First-principles data

DFT-HSE06 run on zinc-blende Si0.5Ge0.5 (F-43m), rhodium dopant on a silicon site, atomically ordered alloy, net magnetization 1 μB/cell (q = 0), 0 μB/cell (q = -1) (remark: the same atoms are lower as another defect; such values missed their lab check) finished: full width at half maximum of the emission band at 0 K for electron capture at charge 0 = 0.10 eV, emission FWHM at 0 K for hole capture in charge state -1 = 0.12 eV
DFT-HSE06 run on wurtzite gallium(III) nitride (P63mc), rhenium dopant on a gallium site, chemical potentials referenced to the elemental phases (remark: a hybrid suits this metal reservoir poorly; not checked against measurements) finished: formation energy (E_F = E_g/2) = 3.44 eV, equilibrium charge state for a mid-gap Fermi level = 2 e, charge-state +4 formation energy (E_F at the VB maximum) = -0.45 eV, charge-state +3 formation energy (E_F at the VB maximum) = -0.26 eV, charge-state +2 formation energy (E_F at the VB maximum) = 0.23 eV, charge-state +1 formation energy (E_F at the VB maximum) = 2.26 eV
DFT-HSE06 run on an O vacancy in amorphous In-Zn oxide (In:Zn = 5:1), 174-atom sample no. 2 (remark: a learned potential made the glass; not checked against measurements; the RPA puts such levels lower in energy) finished: trap depth below E_C of the (+2/0) level, with the energetically preferred site taken for each charge = -0.41 eV
ωB97M-V without VV10//ωB97X-D3(BJ) run on gaseous HfF(OH)3, name: fluorotrihydroxohafnium (remark: not checked against measurements) finished: mean static electronic polarisability = 7.37 Å3
PBEsol on rescaled r2SCAN geometries (VASP) run on cubic ruthenium metal (Ru) (Fm-3m), Sc_Ru at the ISF on the (111) plane (remark: not checked against measurements) finished: E_seg at the site nearest the fault plane, negative for binding = 0.415 eV, E_seg at the most stable site near the fault, negative for binding = -0.114 eV
DFT-r2SCAN run on wurtzite AlN with Be on 4.17% of the cation sites and O on 4.17% of the anion sites, stress-free, one quasi-random Al46Be2N46O2 cell finished: clamped static relative permittivity perpendicular to the c axis = 7.81, ε_zz (static, z ∥ c) at constant strain = 9.12
LAK on r2SCAN geometries run on amorphous-phase InGaZnO4, O atom (bonded to 2 In, 1 Ga and 1 Zn; 2.82 Å from the defect) at an O vacancy (charge +2; the missing O was bonded to 2 Ga and 1 Zn; nearest metals Zn at 1.6 Å, Ga at 2.3 Å, Ga at 2.3 Å, Ga at 2.6 Å and Ga at 3.2 Å) (remark: such values missed their lab check; a learned potential made the glass) finished: ¹⁷O quadrupolar coupling constant C_Q = 1.24 MHz
RPBE ΔSCF on r2SCAN+rVV10 geometries run on Rh(111) (clean surface), C atom (in C8H10O2Ru; bonded to 2 H, C and Ru; one of 2 alike) of the adsorbed product of the step Ru(dmbd)(CO)3 → Ru(dmbd)(CO)2* + CO* (dmbd = 2,3-dimethylbutadiene), adsorbed at a surface density of 1.01 × 10¹⁴ per cm² (remark: not checked against measurements; the product may have lower forms; a charge-transfer final state, so the main line may lie higher) finished: core-level C 1s binding-energy shift (relative to C bonded to 2 H, C and Ru in gaseous Ru(dmbd)(CO)3, after adding the adsorbate-free surface's work function) = -1.43 eV
HSE06 on r2SCAN geometries run on amorphous In-Zn oxide (In:Zn = 1:5), O atom (bonded to 4 Zn; to 5 Zn without the defect; 2.98 Å from the defect) at an O vacancy (charge 0; the missing O was bonded to 4 Zn; nearest metals Zn at 1.4 Å, Zn at 1.7 Å, Zn at 2.1 Å, Zn at 2.5 Å and Zn at 3.6 Å) (remark: such values missed their lab check; a learned potential made the glass) finished: ¹⁷O quadrupolar coupling constant C_Q = -3.09 MHz
ωB97M-V/C-PCM//B3LYP-D4 run on aqueous cleavage of the Si-O bond of Si(CH2CH2CF3)(OH)2-OSiH3 (a cluster model of a low-k film or a silane's monolayer) by F⁻, associative attack at 1 molar etchant, with 3 more water molecules included explicitly (remark: this method missed its lab check; the change with temperature is unreliable) finished: log10(k_Eyring/s⁻¹) per bond at 80 °C with 1 mol/L etchant = 2.1
scalar-relativistic r2SCAN run on pair of neutral Zn and Ge atoms in vacuum, most stable electronic state found within the spin-unrestricted approach finished: net number of unpaired spins at a separation of 1.2 Å = 2, net number of unpaired spins at a separation of 1.3 Å = 2, net number of unpaired spins at a separation of 1.4 Å = 2, net number of unpaired spins at a separation of 1.5 Å = 2, net number of unpaired spins at a separation of 1.6 Å = 2, net number of unpaired spins at a separation of 1.8 Å = 2
HSE06-D3(BJ)//r2SCAN+rVV10 run on H-covered Si(111) with one adatom bound to each topmost Si, etch step (*Si)Si(OH)3 + H2O(g) → *SiH + Si(OH)4(g) (H2O breaking the last Si-Si back bond; once the site has reacted with 2 H2O), supercell cross-section 1.15 nm² (remark: not checked against measurements) finished: energy of adsorption before reaction (negative = favourable) = -0.47 eV
ωB97X-D3(BJ) run on transition state of the gas-phase reaction RuCp2 + SiCl(OSiH3)3 → RuCpCl + Si(OSiH3)3(cyclo[CHCHCHCHCH]), singlet path; second reactant: a molecular model of a chloride; surface modeled: silica finished: r(Ru–C) for the bond being broken = 2.17 Å, bond order (Mayer) of the Ru–C bond undergoing cleavage = 2.04, r(Si–Cl) for the bond being broken = 2.84 Å, bond order (Mayer) of the Si–Cl bond undergoing cleavage = 0.29, Ru-Cl distance (forming bond) = 3.14 Å, Mayer bond order of the forming Ru-Cl bond = 0.18
RPBE//r2SCAN+rVV10 run on I adsorbed on clean Cu(110), coverage 2.8 nm⁻², removal of one surface atom as CuI2(g), 0.72 nm^2 surface supercell (remark: not checked against measurements; an upper bound) finished: E_rem, lowest value among the sites found, any ligands sourced from the surface = 3.26 eV
DFT-PBEsol run on Ti-doped m-HfO2 (P21/c), 6.25 cat% Ti, polar-phase (111) in-plane lattice, ε_∥ = 0%, this phase in its lowest-energy epitaxial orientation, single quasirandom Hf30Ti2O64 supercell (remark: not checked against measurements) finished: mean static dielectric constant at fixed strain = 26.0, out-of-plane static dielectric constant at constant strain, long axis about 55° and twofold axis about 55° off the film normal, the normal lying in its acute angle = 21.8, average ion-clamped dielectric constant ε_∞ = 5.05, ε_min^S (static, smallest principal value) = 16.8, intermediate principal clamped static permittivity ε^S = 24.5, greatest principal value of the static relative permittivity tensor at zero strain change = 36.6
DD-PBE0 run on H interstitial in amorphous In2O3, E_F = E_C, 28 sampled sites capable of trapping electrons (remark: a learned potential made the glass) finished: fraction of sites where charge state +1 has the lowest formation energy = 100 %
ωB97M-V/SMD//B3LYP-D4 run on Al–O bond cleavage in AlF2(H2O)-OAl(OH)2(H2O) (a cluster model of Al2O3) by F⁻ in aqueous solution, with 3 extra explicit water molecules and 1 M etchant, route where the new group first attaches to the metal (remark: this method missed its lab check; the metal has fewer neighbors than in many solids, so may react far more easily than its film; the metal may hold too few waters; ωB97M-V's barriers on metals are below measured ones; forms with a further bridge, which can be much lower, were left out) finished: Δ‡G at 25 °C (greatest increase from the reactants or any preceding local minimum) = 38.5 kJ mol⁻¹, log10(k_Eyring/s⁻¹) per bond at 25 °C with 1 mol/L etchant = 6.0
r2SCAN ΔSCF on r2SCAN+rVV10 geometries run on surface-hydroxylated m-HfO2(-111) (2.3 OH_t and 2.3 OH_br per nm²), C atom (bonded to H, 2 C and Hf; one of 5 alike) of intact adsorbed HfCp(NMe2)3, adsorbed at a surface density of 0.76 × 10¹⁴ per cm² (remark: its lab check passed, but had no case like this) finished: C 1s core-level binding energy (CLBE, from the surface's pre-adsorption vacuum level, aligned to one measured peak) = 289.97 eV
DFT-r2SCAN run on LaPtGa (Pnma), r2SCAN structure, axes b < a < c finished: ρλ along the a axis at constant λ = 23.4 ×10⁻¹⁶ Ω m², ρ₀λ product along b (constant mean free path approximation) = 19.8 ×10⁻¹⁶ Ω m², resistivity–mean free path product for transport along c, constant-λ approximation = 26.8 ×10⁻¹⁶ Ω m², ρ·λ (constant-MFP model, with ρ taken as 3/Tr σ) = 23.0 ×10⁻¹⁶ Ω m²
HSE06 on r2SCAN geometries run on In-Ga-Zn oxide (amorphous, 10:1:1 metal atomic ratio), In atom (neighbours O at 2.08, 2.10, 2.13, 2.14 and 2.42 Å; nearest metal In at 3.16 Å; 3.72 Å from the defect) at interstitial H (charge +1; as a hydroxyl; nearest metals In at 2.6 Å, In at 2.6 Å, In at 3.0 Å, In at 3.1 Å and In at 3.2 Å) (remark: such values missed their lab check, which had only other elements; a learned potential made the glass; includes a lasting rearrangement of the glass) finished: C_Q (e²qQ/h) of ¹¹⁵In = -268 MHz, EFG tensor asymmetry = 0.69
DFT (LDA) run on rutile-type TiO2, (110) film at -1% biaxial strain, space group Cmmm, the ideal rutile cell's axes a ≤ b, single domain at 0 K and fixed strain (remark: the same calculation in r2SCAN+rVV10 missed its lab check; its symmetry isn't settled; undoped rutile TiO2 comes out much too soft) finished: lowest eigenvalue of ε(0) = 91.2, principal static dielectric constant ε_2 (ε_1 ≤ ε_2 ≤ ε_3) = 220, largest principal static dielectric constant = 305
RPBE//r2SCAN+rVV10 run on Cl-substituted, OH-terminated amorphous Al2O3 (rearranged, 3.6 OH nm⁻² replaced), reaction OH(surface) + HCl(g) → Cl(surface) + H2O(g), 1.11 nm^2 surface supercell (remark: not checked against measurements; a rebuilt layer, which a real surface needn't reach; one patch of a glass that a learned potential made) finished: mean differential reaction energy over the range from zero to this coverage = -0.12 eV, interval-averaged reaction energy (coverage from 1.8/nm² to the current coverage) = -0.19 eV
r2SCAN+rVV10//rev-vdW-DF2 run on atomic C adlayer on Al/Rh-terminated RhAl(110), cell cross-section 1.01 nm^2 (remark: not checked against measurements; the surface itself rearranges; at best metastable in rev-vdW-DF2) finished: adsorbate formation energy averaged over the layer, 7.9 nm⁻², with chemical potentials set by CH4(g) and H2(g) = 3.54 eV, adsorbate formation energy averaged over the layer, 10.9 nm⁻², with chemical potentials set by CH4(g) and H2(g) = 3.71 eV, adsorbate formation energy averaged over the layer, 11.9 nm⁻², with chemical potentials set by CH4(g) and H2(g) = 3.80 eV
detailed balance with unit sticking on optB88-vdW//rev-vdW-DF2 run on Si-terminated C49-TiSi2(021) slab (cell edges a < c < b) with adsorbed CH3NCH2 (remark: the same calculation in rev-vdW-DF2 missed its lab check on binding energies) finished: log₁₀ of the desorption rate coefficient in s⁻¹ at 200 °C = 1.1, log₁₀ of the desorption rate coefficient in s⁻¹ at 300 °C = 4.0, log₁₀ of the desorption rate coefficient in s⁻¹ at 400 °C = 6.1